Computed values

* InTe3 (Cmcm): r2SCAN+rVV10 Im ε_inter at ħω = 0.5 eV 69, Im ε_inter at ħω = 0.75 eV 26, Im ε_inter at ħω = 1 eV 20, Im ε_inter at ħω = 1.25 eV 21, Im ε_inter at ħω = 1.5 eV 23, Im ε_inter at ħω = 2 eV 21
* C6H6AgN3O5 (P-1, no. 2): r2SCAN+rVV10 hole mass 18° off the ab-plane normal 35 m0
* Nb3Mo3Al2 (R32): r2SCAN per-atom electron population of the occupied Nb(4d) states 4.2, occupied Nb 4d band center relative to the Fermi level -1.99 eV, per-atom electron population of the occupied Mo(4d) states 5.3, occupied Mo 4d band center relative to the Fermi level -1.95 eV, per-atom electron population of the occupied Al(3p) states 2.2, occupied Al 3p band center relative to the Fermi level -2.58 eV
* PdLaGeSi2 (I4mm, no. 107): r2SCAN PDOS(E_F) of lanthanum 5d orbitals per eV per atom of La 0.19, PDOS(E_F) of lanthanum 4f orbitals per eV per atom of La 0.093, PDOS(E_F) of palladium 4d orbitals per eV per atom of Pd 0.10, PDOS(E_F) of germanium 4s orbitals per eV per atom of Ge 0.018, PDOS(E_F) of germanium 4p orbitals per eV per atom of Ge 0.19, PDOS(E_F) of silicon 3p orbitals per eV per atom of Si 0.18